DFT results

Ge3N4 in P31c, -2.4% biaxial strain in the (0001) plane | DFT-PBE | electron effective mass m* 0.26 mₑ
CsAlSeTe in Fmmm | DFT-PBEsol | electron effective mass m* 0.40 mₑ
Cd3MnTe4 in Pmm2, +4.5% biaxial strain in the (001) plane | DFT-r2SCAN | electron effective mass m* 0.14 mₑ
corundum-type Mg4Ta2O9 in P-3c1, ε_biax = -1.2% in the (11-20) plane | DFT-PBEsol | electron effective mass m* 1.03 mₑ
AlGa3O6 in R-3 | DFT (LDA) | electron effective mass m* 0.29 mₑ
GeSi4C5 in Cm, at 12 GPa | GFN1-xTB (tight binding) | electron effective mass m* 0.40 mₑ
β-tridymite SiO2 in P6_3/mmc, ε_biax = -3% in the (11-20) plane | DFT-PBE | electron effective mass m* 0.59 mₑ [experimental value: SiO2 (amorphous): electron mass 0.5 m_e (film, tunnelling effective mass, thermally grown thin oxide, Fowler-Nordheim tunnelling)]
Ga2Al3BN6 in Cm | DFT (LDA) | electron effective mass m* 0.34 mₑ
Cu4In3AlO8 in C2/m, ε_biax = +0.75% in the (001) plane | vdW-DF-cx | electron effective mass m* 0.46 mₑ
LuSiGeTaO8 in I-4m2 | DFT-r2SCAN | electron effective mass m* 1.80 mₑ
TlYS2 in R-3m, at the lattice parameters of TlBiS2 | DFT-PBE | electron effective mass m* 1.34 mₑ
gamma-Si3N4 in Fd-3m, +0.8% biaxial strain in the (110) plane | DFT-r2SCAN | electron effective mass m* 0.38 mₑ [experimental value: Si3N4 (amorphous): electron mass 0.5 m_e (film, approximate value)]
WMoS4, freestanding sheet, biaxial in-plane strain ε = +0.75% | GFN1-xTB (tight binding) | electron effective mass m* 0.47 mₑ
LaYTa2O8 in C2 | DFT-r2SCAN (remark: doubtful) | electron effective mass m* 1.34 mₑ
rutile ZnF2 in P4_2/mnm, [001] axis strained uniaxially by -1.5% | DFT-PBEsol | electron effective mass m* 0.43 mₑ
InAlSb2 in P-4m2, +4.5% shear strain between [001] and [110] | DFT-PBE (remark: doubtful) | electron effective mass m* 0.05 mₑ
Ag6STeI2 in C2, [001] axis strained uniaxially by -1.5% | DFT-PBE | electron effective mass m* 0.09 mₑ
Sc4Ga3BN8 in Pm | DFT-PBE | electron effective mass m* 0.34 mₑ
SnGeN2 in Ima2 | DFT-PBEsol | electron effective mass m* 0.26 mₑ
Na2PdC2 in P-3m1 | DFT-PBEsol | electron effective mass m* 0.21 mₑ
Mo4SeTe7 in P3m1, (0001)-plane biaxial strain: +1.5%, cell clamped out of plane | DFT-r2SCAN (remark: doubtful) | electron effective mass m* 0.76 mₑ
Ba2ZrSnO6 in P4/mmm | MS2 | electron effective mass m* 0.32 mₑ
Pb2ZrTiO6 in P4/mmm, at 3 GPa | DFT (LDA) (remark: doubtful) | electron effective mass m* 0.68 mₑ
YGa5N6 in P-3m1 | DFT-PBEsol | electron effective mass m* 0.25 mₑ
Cd4SeTe3 in Cm, +2.4% biaxial strain in the (100) plane | mBJ | electron effective mass m* 0.16 mₑ
Ba2SrHf3O9 in P4/mmm | DFT-r2SCAN | electron effective mass m* 0.49 mₑ
LaGaO3 in Imma, +0.75% uniaxial strain along [001] | PBE+D3 | electron effective mass m* 0.39 mₑ
Ge5SiN8 in I-4, ε_biax = +1% in the (001) plane | DFT-r2SCAN | electron effective mass m* 0.26 mₑ
orthorhombic SrSnO3 in Pnma, [010] axis strained uniaxially by +2% | revPBE+D3(BJ) | electron effective mass m* 0.40 mₑ
Ga2Al3P2As3 in R3m | DFT-PBE | electron effective mass m* 0.11 mₑ
Ba2ScNbO6 in Pmm2, ε_biax = -1.2% in the (010) plane | DFT-PBE (remark: doubtful) | electron effective mass m* 0.82 mₑ
ScNbO4 in P-4m2 | DFT-PBE (remark: doubtful) | electron effective mass m* 0.62 mₑ